Calculated properties

* Ge8Si7C [Cm]: PET-OMat-S (machine-learned potential) formation energy per atom 0.13 eV atom⁻¹
* Ti4Al2CN [P-3m1]: DFT-PBE (remark: doubtful: it includes the strain energy of another functional's geometry) formation energy per atom -0.96 eV atom⁻¹
* TaTiN [P31m]: DFT-PBEsol formation energy per atom -1.30 eV atom⁻¹
* InLi3O2 [Cmme]: DFT-PBE formation energy per atom -1.31 eV atom⁻¹
* Sr2Y2CP2 [P-6m2]: DFT-PBE formation energy per atom -0.56 eV atom⁻¹
* Zn4SnSiO8 [F-43m]: PBE+D3 formation energy per atom -1.65 eV atom⁻¹
* ScCuZr2O6 [I-42m]: optB88-vdW (remark: doubtful: it includes the strain energy of another functional's geometry) formation energy per atom -3.00 eV atom⁻¹
* Zn2SSe [R-3m]: DFT (LDA) formation energy per atom -0.50 eV atom⁻¹